Task: estimate the rev-vdW-DF2 result for an ordered monolayer of the silanetriol C12H28O3Si (O-H* + R-Si(OH)3 → O-Si(OH)2R* + H2O, R = dodecyl) on hydroxylated wurtzite ZnO(0001), with 5.6 bridging OH per nm² (3.7 molecules per nm², 2 per cell) (remark: this kind of calculation missed its lab check; the polar slab has an unscreened field; the silanes aren't cross-linked; protons moved, so the layer isn't quite the equation's product; includes a rearrangement of the surface).
Answer: monolayer thickness (from the uncoated surface's top atom to the molecules', not counting H) 12.0 Å